First-principles data

When an O vacancy with added S near the interface of SiO<sub>2</sub> on Si<sub>0.5</sub>Ge<sub>0.5</sub>(001) strained to Si (0.3 Å into the Si0.5Ge0.5 from interface 1) is calculated with HSE06 (remark: one site in one model; shallow levels aren't counted), the stable charge state q for E<sub>F</sub> anywhere in the Si<sub>0.5</sub>Ge<sub>0.5</sub> band gap is 0.00 e.